Simulation summary

| Formula | Case | Functional | Remark | Principal ⁷Li hyperfine value (smallest in size) [MHz] | Principal ⁷Li hyperfine value (middle in size) [MHz] | Principal ⁷Li hyperfine value (largest in size) [MHz] |
|---|---|---|---|---|---|---|
| GaN (gallium(III) nitride) | In on the Ga site next to Li on the Ga site (In$_\text{Ga}$–Li$_\text{Ga}$), charge -1, spin 1/2, about Cs symmetry, nucleus: Li with 4 N at 1.95 to 2.36 Å, part of the defect, 2.36 Å from the atom with the most spin | HSE06 hybrid DFT | - | -1.45 | -9.43 | -9.85 |
| MgO (magnesia) | Li on the Mg site (Li$_\text{Mg}$), charge 0, spin 1/2, about C4v symmetry, nucleus: Li with 6 O at 1.97 to 2.30 Å, part of the defect, 2.3 Å from the atom with the most spin | HSE06 hybrid DFT | HSE06, which gave the structure, may spread the hole too far | -2.16 | -7.74 | -7.74 |